First-principles data

* 4H-SZn (space group P6$_3$mc), In substitutional on Zn (InZn) (site 2 of 2), with 6.25% indium: RPBE (remark: doubtful: the moment doesn't fit the electron count, so bands are partly filled on this k-mesh) cell spin magnetic moment 0.667 μ_B, maximum local spin moment 0.225 μ_B
* AgAl$_3$Na$_2$O$_6$ (space group C2/m): r2SCAN+D4 formation energy -2.55 eV/atom
* BGaP$_2$ (space group P-4m2), Cd substitutional on Ga (CdGa), with 12.5% cadmium: PBE lattice parameter a 3.493 angstrom, lattice parameter c 5.267 angstrom, ⟨d⟩ from the doped site to its 4 NNs 2.442 angstrom, change in average atomic volume 1.023 %
* MnP-type GePt (space group Pnma), (010) face, 5.5-Å-thick slab: revPBE DOS within ~0.2 eV of E$_F$ 0.482 states/eV per atom
* ordered AlP$_{0.6}$As$_{0.4}$ (space group Imm2), (100) face, 7.9-Å-thick slab: r²SCAN VBM depth below vacuum 5.87 eV
* B20 NiSi, (001) face, 4.5-Å-thick slab: WC (remark: doubtful: it includes the strain energy of another functional's geometry) surface energy γ 1.34 J/m²
* CoFe (space group R-3m), (11-20) surface, 3.7 Å film: PBEsol mean nearest-neighbour (NN) spacing 2.342 angstrom, slab thickness between the outermost nuclei 2.380 angstrom, shortest interatomic distance 2.224 angstrom
* N$_4$OSTi$_4$ (space group Cm), C substitutional on N (CN) (site 1 of 2), 1 of 12 replaced: r²SCAN calculated HOMO-LUMO gap 0.944 eV